## oxygen vacancy (V_O) in low-density amorphous InGaZnO₄ (ρ = 4.75 g/cm³), 168-atom cell, configuration 7
r2SCAN meta-GGA results
remark: a learned potential made the glass; not checked against measurements
percolation barrier for migration, referenced to the deepest site, charge +2: 1.47 eV

## amorphous InGaZnO_x (In/Ga/Zn molar ratio 4/2/3), O atom (bonded to 1 In and 2 Ga; 3.90 Å from the defect) at interstitial H (charge +1; as a hydroxyl; nearest metals In at 2.6 Å, In at 2.6 Å, In at 2.7 Å, Ga at 2.8 Å and In at 3.0 Å)
r2SCAN meta-GGA results
remark: such values missed their lab check; a learned potential made the glass
¹⁷O quadrupole coupling C_Q (eQV_zz/h): 4.79 MHz
EFG asymmetry parameter η: 0.44

## gas-phase dissociative electron attachment e⁻ + In(OEt) → In + OEt⁻
PBE0-D3(BJ)//ωB97X-D3(BJ) results
remark: not checked against measurements
0 K thermochemical threshold energy: 1.75 eV

## ZrO₂ in the polar orthorhombic Pca2_1 phase, epitaxially strained to the (001) plane of the polar phase at 0% biaxial strain, in its own lowest-energy orientation
DFT (PBEsol) results
remark: not checked against measurements
energy difference from the polar Pca2_1 film, E − E_film(Pca2_1): 0.0 meV per formula unit

## one Zr atom on free-standing monolayer 1H-WS2 with one W vacancy
HSE06+rVV10 on r2SCAN+rVV10 geometries results
remark: the same calculation in r2SCAN+rVV10 missed its lab check
adsorption energy at the most stable site, relative to the isolated atom (positive = bound): 14.46 eV
energy change from an adatom on the pristine sheet to the most stable site: -12.12 eV

## isolated neutral Cu–Sn atom pair, lowest state found, referenced to the free atoms
scalar-relativistic LDA results
remark: not checked against measurements
energy relative to the separated atoms at R = 2.2 Å: -2.771 eV

## breakdown of CHCCHCC already adsorbed on Al/Ir-terminated IrAl(110) into CHCC* and CHC*
r2SCAN+rVV10//rev-vdW-DF2 results
remark: the same calculation in rev-vdW-DF2 missed its lab check
Ea from the adsorbed reactant: 2.28 eV

## clean (110) surface of RuAl, surface Ru atom (bonded to 6 Al and 4 Ru, and to C of the adsorbate; 0.1 Å above the adsorbate-free surface's top heavy atom) beside reacted COS (split into CO (on Ru) and S (on Al and Ru)), areal coverage of 1.00 per square nanometer
r2SCAN on r2SCAN+rVV10 geometries results
remark: other products may be lower
ground-state Bader charge of Ru: -1.52 e
atoms-in-molecules (AIM) charge on Ru with the core vacancy present and its charge counted: -1.46 e

## monolayer MoS₂ supported on a monolayer of polar α-phase In₂Se₃, √7×√7 on 2×2 cells, rotated by 19°, the polar layer strained to fit, the polar layer's dipole towards MoS2, which lies on its fourfold side
optB86b-vdW results
remark: not checked against measurements
valence band maximum with respect to the top-surface vacuum level: -5.526 eV
E_CBM − E_vac (top side): -4.724 eV

## amorphous In-Ga-Zn oxide (In:Ga:Zn = 2:1:3), Zn atom (neighbours O at 1.87, 1.89 and 1.90 Å; nearest metal Zn at 3.00 Å; 2.59 Å from the defect) at an O vacancy (charge +2; the missing O was bonded to 2 In, 1 Ga and 1 Zn; nearest metals In at 2.4 Å, In at 2.5 Å, Zn at 2.6 Å, Ga at 2.8 Å and Zn at 2.9 Å)
LAK on r2SCAN geometries results
remark: such values missed their lab check; a learned potential made the glass
C_Q(⁶⁷Zn): 56.7 MHz
EFG asymmetry parameter η: 0.23

## atomic nitrogen adsorbed on CoSi₂(110) exposing both Co and Si atoms
optB88-vdW//rev-vdW-DF2 results
remark: the same calculation in rev-vdW-DF2 missed its lab check
reaction energy of formation from gaseous NH₃ and gaseous H₂: 0.36 eV

## Sc impurity replacing Hf at the 180° DW on (010) in the polar o-phase (Pca2_1) of HfO₂, tetragonal motif maintained across the boundary, polar layers not offset, defect with charge -1 at (0, 0, 0) in the paraelectric parent cell, 53 Å² of boundary per defect
LDA on r2SCAN+rVV10 geometries results
remark: not checked against measurements; uncorrected for its images' field, which can attract the wall
defect–domain-wall binding energy (positive = attractive): 0.002 eV
absolute difference in defect energy between the two domains: 0.001 eV